Calculated properties

| formula | system | functional | remark | result |
|---|---|---|---|---|
| clean Ta(110) | MoF6 adsorbed, surface cell area 1.23 nm² | transition-state theory on rev-vdW-DF2//r2SCAN+rVV10 | this method missed its lab check on desorption; the adsorbed molecule has a nearly broken bond | molecular desorption activation energy from the local Arrhenius slope at 250 °C 3.06 eV; log10(k_des/s⁻¹) for molecular desorption at 150 °C -21.0; log10(k_des/s⁻¹) for molecular desorption at 250 °C -14.0; log10(k_des/s⁻¹) for molecular desorption at 350 °C -9.3; log10(k_des/s⁻¹) for molecular desorption at 450 °C -5.9 |
| OH-terminated disordered RuO2 layer on Ru(0001) at 3.8 OH/nm², modelling native ruthenium oxide | trimethylaluminium adsorbed, surface cell area 1.57 nm² | transition-state theory on rev-vdW-DF2//r2SCAN+rVV10 | not checked against measurements; a lower, reacted state exists; includes a change of the surface's moments; includes a rearrangement of the surface; its electronic state is in doubt; one patch of a glass that a learned potential made | molecular desorption activation energy from the local Arrhenius slope at 250 °C 1.60 eV; log10(k_des/s⁻¹) for molecular desorption at 150 °C 0.7; log10(k_des/s⁻¹) for molecular desorption at 250 °C 4.4; log10(k_des/s⁻¹) for molecular desorption at 350 °C 6.9; log10(k_des/s⁻¹) for molecular desorption at 450 °C 8.6 |
| model SiOCH: methylated a-SiO2, 2.8 Si-CH3 nm⁻², 1.4 OH nm⁻² | bis(cyclopentadienyl)nickel adsorbed, surface cell area 1.45 nm² | transition-state theory on HSE06-D3(BJ)//r2SCAN+rVV10 | not checked against measurements; one patch of a glass that a learned potential made; the slab may have a lower form | molecular desorption activation energy from the local Arrhenius slope at 250 °C 0.58 eV; log10(k_des/s⁻¹) for molecular desorption at 150 °C 9.5; log10(k_des/s⁻¹) for molecular desorption at 250 °C 10.8; log10(k_des/s⁻¹) for molecular desorption at 350 °C 11.7; log10(k_des/s⁻¹) for molecular desorption at 450 °C 12.3 |
| monoclinic HfO2(-111) hydroxylated to 2.3 OH/nm² at terminal sites and 2.3 OH/nm² at bridging sites | HfCl4 adsorbed on a full inhibitor layer of (dimethylamino)trimethylsilane (bound by SiMe3(NMe2) + H* → SiC3H9* + C2H7N; 3.1 per nm²), less one molecule per cell,, surface cell area 1.31 nm² | transition-state theory on HSE06-D3(BJ)//r2SCAN+rVV10 | not checked against measurements; the reference layer relaxed to a lower form; with estimated vibrations | molecular desorption activation energy from the local Arrhenius slope at 250 °C 2.75 eV; log10(k_des/s⁻¹) for molecular desorption at 150 °C -13.7; log10(k_des/s⁻¹) for molecular desorption at 250 °C -7.5; log10(k_des/s⁻¹) for molecular desorption at 350 °C -3.2 |
| bare TiN(100) | trimethylindium adsorbed on a full inhibitor layer of aniline (bound by aniline → C6H6N* + ½ H2; 4.5 per nm²), less one molecule per cell,, 1.78 nm² cell | transition-state theory on r2SCAN+rVV10 | not checked against measurements; with estimated vibrations | molecular desorption activation energy from the local Arrhenius slope at 250 °C 0.99 eV; log10(A_des / s⁻¹) for molecular desorption at 250 °C 18.3; log10(k_des/s⁻¹) for molecular desorption at 150 °C 6.5; log10(k_des/s⁻¹) for molecular desorption at 250 °C 8.8; log10(k_des/s⁻¹) for molecular desorption at 350 °C 10.3 |
| hydroxylated monoclinic ZrO2(-111), with 4.5 bridging OH per nm² | (benzene)(1,3-cyclohexadiene)ruthenium adsorbed, 1.33 nm² cell | transition-state theory on ωB97M-V//r2SCAN+rVV10 | not checked against measurements | molecular desorption activation energy from the local Arrhenius slope at 250 °C 0.99 eV; log10(k_des/s⁻¹) for molecular desorption at 150 °C 6.2; log10(k_des/s⁻¹) for molecular desorption at 250 °C 8.5; log10(k_des/s⁻¹) for molecular desorption at 350 °C 10.0; log10(k_des/s⁻¹) for molecular desorption at 450 °C 11.1 |
| clean Ru(0001) | tris(acetylacetonato)iridium adsorbed, surface cell area 1.57 nm² | transition-state theory on rev-vdW-DF2//r2SCAN+rVV10 | this method missed its lab check on desorption; crowded by its periodic images; the adsorbed molecule has a nearly broken bond | molecular desorption activation energy from the local Arrhenius slope at 250 °C 3.64 eV; log10(k_des/s⁻¹) for molecular desorption at 150 °C -20.6; log10(k_des/s⁻¹) for molecular desorption at 250 °C -12.3; log10(k_des/s⁻¹) for molecular desorption at 350 °C -6.6; log10(k_des/s⁻¹) for molecular desorption at 450 °C -2.6 |
| clean Mo(110) | MoO2Cl2 adsorbed on a full inhibitor layer of (dimethylamino)dimethyl(3,3,3-trifluoropropyl)silane (bound by SiMe2(C2H4CF3)(NMe2) → SiC7H15NF3* + ½ H2; 2.0 per nm²), surface cell area 1.54 nm² | transition-state theory on r2SCAN+rVV10 | not checked against measurements; the adsorbed precursor is ionized, so this holds only at about one per cell; with estimated vibrations | molecular desorption activation energy from the local Arrhenius slope at 400 °C 0.70 eV; log10(A_des / s⁻¹) for molecular desorption at 400 °C 16.4; log10(k_des/s⁻¹) for molecular desorption at 250 °C 9.6; log10(k_des/s⁻¹) for molecular desorption at 400 °C 11.2; log10(k_des/s⁻¹) for molecular desorption at 550 °C 12.1 |
| amorphous Al2O3 surface with an OH density of 7.2 nm⁻² | Mo(CO)6 adsorbed on a full inhibitor layer of octylphosphonic acid (bound by OctPO3H2 → OctPO3H2*; 4.5 per nm²), less one molecule per cell,, surface cell area 1.11 nm² | transition-state theory on ωB97M-V//r2SCAN+rVV10 | not checked against measurements; one patch of a glass that a learned potential made; the reference layer relaxed to a lower form; the slab has a lower form; with estimated vibrations | molecular desorption activation energy from the local Arrhenius slope at 250 °C 0.57 eV; log10(k_des/s⁻¹) for molecular desorption at 150 °C 9.6; log10(k_des/s⁻¹) for molecular desorption at 250 °C 10.9; log10(k_des/s⁻¹) for molecular desorption at 350 °C 11.8 |
| bare cubic-phase TaN(100) with a distortion | MoCl5 adsorbed on a full inhibitor layer of (dimethylamino)trimethylsilane (bound by SiMe3(NMe2) → SiC5H14N* + ½ H2; 1.9 per nm²), less one molecule per cell,, surface cell area 1.54 nm² | transition-state theory on r2SCAN+rVV10 | not checked against measurements; its electronic state is in doubt; the ideal slab's distortion is peculiar to this cell; with estimated vibrations | molecular desorption activation energy from the local Arrhenius slope at 400 °C 7.64 eV; log10(A_des / s⁻¹) for molecular desorption at 400 °C 19.6; log10(k_des/s⁻¹) for molecular desorption at 250 °C -54.1; log10(k_des/s⁻¹) for molecular desorption at 400 °C -37.6; log10(k_des/s⁻¹) for molecular desorption at 550 °C -27.2 |
| clean W(110) | (cyclopentadienyl)tris(dimethylamido)hafnium adsorbed on a full inhibitor layer of (dimethylamino)dimethyl(octyl)silane (bound by SiMe2(nOct)(NMe2) → SiC11H26N* + CH3*; 1.3 per nm²), less one molecule per cell,, surface cell area 1.48 nm² | transition-state theory on rev-vdW-DF2//r2SCAN+rVV10 | not checked against measurements; the inhibitors move aside, over an unknown barrier; with estimated vibrations | molecular desorption activation energy from the local Arrhenius slope at 250 °C 1.88 eV; log10(k_des/s⁻¹) for molecular desorption at 150 °C 1.6; log10(k_des/s⁻¹) for molecular desorption at 250 °C 5.9; log10(k_des/s⁻¹) for molecular desorption at 350 °C 8.8 |
| amorphous WO3 surface bearing 4.1 OH groups per square nanometer, a model of the native oxide on W metal | MoCl5 adsorbed on a full inhibitor layer of 3-hexyne (bound by hexyne + H* → C6H11*; 2.7 per nm²), surface cell area 1.46 nm² | transition-state theory on rev-vdW-DF2//r2SCAN+rVV10 | not checked against measurements; one patch of a glass that a learned potential made; with estimated vibrations | molecular desorption activation energy from the local Arrhenius slope at 400 °C 0.52 eV; log10(k_des/s⁻¹) for molecular desorption at 250 °C 11.5; log10(k_des/s⁻¹) for molecular desorption at 400 °C 12.6 |
| amorphous InGaZnO4 surface with an OH density of 6.9 nm⁻² | tetrakis(tert-butoxo)hafnium adsorbed, surface cell area 2.33 nm² | transition-state theory on HSE06-D3(BJ)//r2SCAN+rVV10 | not checked against measurements; includes a rearrangement of the surface; one patch of a glass that a learned potential made; the adsorbed molecule has a nearly broken bond; the slab has a lower form | molecular desorption activation energy from the local Arrhenius slope at 250 °C 2.55 eV; log10(k_des/s⁻¹) for molecular desorption at 150 °C -7.8; log10(k_des/s⁻¹) for molecular desorption at 250 °C -2.0; log10(k_des/s⁻¹) for molecular desorption at 350 °C 2.0; log10(k_des/s⁻¹) for molecular desorption at 450 °C 4.8 |
| hydroxylated hexagonal La2O3(0001), with 10.0 OH per nm² | bis(ethylcyclopentadienyl)ruthenium adsorbed on a full inhibitor layer of butanethiol (bound by BuSH + OH* → C4H9S* + H2O; 5.8 per nm²), less one molecule per cell,, 1.20 nm² cell | transition-state theory on optB88-vdW//r2SCAN+rVV10 | not checked against measurements; the slab has a lower form; the surface has many forms, and lower ones may exist; with estimated vibrations | molecular desorption activation energy from the local Arrhenius slope at 250 °C 0.96 eV; log10(k_des/s⁻¹) for molecular desorption at 150 °C 6.7; log10(k_des/s⁻¹) for molecular desorption at 250 °C 9.0; log10(k_des/s⁻¹) for molecular desorption at 350 °C 10.4 |
| bare (001) face of TiSi2 in the C54 structure (Strukturbericht notation) | H2O adsorbed on a full inhibitor layer of acetylacetone (enol) (bound by Hacac → C5H7O2* + H*; 2.6 per nm²), surface cell area 1.57 nm² | transition-state theory on r2SCAN+rVV10 | this method missed its lab check on layers' densities and losses; includes a rearrangement of the surface; the slab has a lower form | molecular desorption activation energy from the local Arrhenius slope at 250 °C 0.51 eV; log10(A_des / s⁻¹) for molecular desorption at 250 °C 16.9; log10(k_des/s⁻¹) for molecular desorption at 150 °C 10.8; log10(k_des/s⁻¹) for molecular desorption at 250 °C 12.0; log10(k_des/s⁻¹) for molecular desorption at 350 °C 12.8 |
| Si(100)-(2×1), with one H on each dimer atom, carrying the product of Si-H* + Ru(EtCp)(dmpd) → Si-Ru(EtCp)* + Hdmpd | H2 adsorbed, 1.18 nm² cell | transition-state theory on optB88-vdW//r2SCAN+rVV10 | not checked against measurements; the reference surface relaxed to a lower form | molecular desorption activation energy from the local Arrhenius slope at 250 °C 0.21 eV; log10(k_des/s⁻¹) for molecular desorption at 150 °C 9.3; log10(k_des/s⁻¹) for molecular desorption at 250 °C 9.8; log10(k_des/s⁻¹) for molecular desorption at 350 °C 10.1; log10(k_des/s⁻¹) for molecular desorption at 450 °C 10.3 |
| clean Ir(111) | HfCl4 adsorbed on a full inhibitor layer of butanethiol (bound by BuSH → C4H9S* + ½ H2; 5.7 per nm²), less one molecule per cell,, surface cell area 1.59 nm² | transition-state theory on rev-vdW-DF2//r2SCAN+rVV10 | not checked against measurements; with estimated vibrations | molecular desorption activation energy from the local Arrhenius slope at 250 °C 0.58 eV; log10(k_des/s⁻¹) for molecular desorption at 150 °C 10.4; log10(k_des/s⁻¹) for molecular desorption at 250 °C 11.7; log10(k_des/s⁻¹) for molecular desorption at 350 °C 12.6 |
| a-Si2N2O with NH2, OH and NH surface densities of 1.7, 3.4 and 3.4 nm⁻² | bis(cyclopentadienyl)ruthenium adsorbed, surface cell area 1.18 nm² | transition-state theory on optB88-vdW//r2SCAN+rVV10 | not checked against measurements; one patch of a glass that a learned potential made; the slab has a lower form | molecular desorption activation energy from the local Arrhenius slope at 250 °C 0.78 eV; log10(k_des/s⁻¹) for molecular desorption at 150 °C 7.3; log10(k_des/s⁻¹) for molecular desorption at 250 °C 9.1; log10(k_des/s⁻¹) for molecular desorption at 350 °C 10.2; log10(k_des/s⁻¹) for molecular desorption at 450 °C 11.1 |
| Mo native oxide, modeled as a-MoO3 with 4.1 OH/nm² | tetrakis(dimethylamido)hafnium adsorbed on a full inhibitor layer of butylphosphonic acid (bound by BuPO3H2 + OH* → PC4H10O3* + H2O; 3.4 per nm²), surface cell area 1.46 nm² | transition-state theory on rev-vdW-DF2//r2SCAN+rVV10 | not checked against measurements; its electronic state is in doubt; one patch of a glass that a learned potential made; with estimated vibrations | molecular desorption activation energy from the local Arrhenius slope at 250 °C 0.85 eV; log10(k_des/s⁻¹) for molecular desorption at 150 °C 10.2; log10(k_des/s⁻¹) for molecular desorption at 250 °C 12.2 |
| bare Co(0001) | bis(ethylcyclopentadienyl)ruthenium adsorbed on a full inhibitor layer of bis(dimethylamino)dimethylsilane (bound by SiMe2(NMe2)2 → SiC6H17N2* + ½ H2; 0.7 per nm²), 1.47 nm² cell | transition-state theory on r2SCAN+rVV10 | not checked against measurements; with estimated vibrations | molecular desorption activation energy from the local Arrhenius slope at 250 °C 0.96 eV; log10(k_des/s⁻¹) for molecular desorption at 150 °C 6.8; log10(k_des/s⁻¹) for molecular desorption at 250 °C 9.0; log10(k_des/s⁻¹) for molecular desorption at 350 °C 10.5 |
| bare Rh(111) | tetrakis(dimethylamido)hafnium adsorbed, 0.99 nm² cell | transition-state theory on optB88-vdW//r2SCAN+rVV10 | not checked against measurements; crowded by its periodic images; its electronic state is in doubt; r2SCAN+rVV10's magnetism here may be an artefact | molecular desorption activation energy from the local Arrhenius slope at 250 °C 3.29 eV; log10(k_des/s⁻¹) for molecular desorption at 150 °C -15.6; log10(k_des/s⁻¹) for molecular desorption at 250 °C -8.1; log10(k_des/s⁻¹) for molecular desorption at 350 °C -3.0; log10(k_des/s⁻¹) for molecular desorption at 450 °C 0.6 |
| a-Si3N4 slab terminated by NH2 (4.3 nm⁻²) and NH (4.3 nm⁻²) | tetrakis(dimethylamido)hafnium adsorbed on a full inhibitor layer of 1,2-ethanedithiol (bound by ethanedithiol + NH2* → C2H5S2* + NH3; 3.4 per nm²), less one molecule per cell,, surface cell area 1.16 nm² | transition-state theory on HSE06-D3(BJ)//r2SCAN+rVV10 | not checked against measurements; one patch of a glass that a learned potential made; the reference layer relaxed to a lower form; the slab has a lower form; with estimated vibrations | molecular desorption activation energy from the local Arrhenius slope at 250 °C 0.95 eV; log10(k_des/s⁻¹) for molecular desorption at 150 °C 9.0; log10(k_des/s⁻¹) for molecular desorption at 250 °C 11.2; log10(k_des/s⁻¹) for molecular desorption at 350 °C 12.7 |
| native oxide of Co metal (wurtzite CoO(0001) model, 5.7 bridging OH groups per nm²) | trimethoxy(propyl)silane adsorbed, surface cell area 1.40 nm² | transition-state theory on optB88-vdW//r2SCAN+rVV10 | not checked against measurements; includes a rearrangement of the surface; this method nearly closes the oxide's gap | molecular desorption activation energy from the local Arrhenius slope at 250 °C 1.34 eV; log10(k_des/s⁻¹) for molecular desorption at 150 °C 6.5; log10(k_des/s⁻¹) for molecular desorption at 250 °C 9.6; log10(k_des/s⁻¹) for molecular desorption at 350 °C 11.7; log10(k_des/s⁻¹) for molecular desorption at 450 °C 13.1 |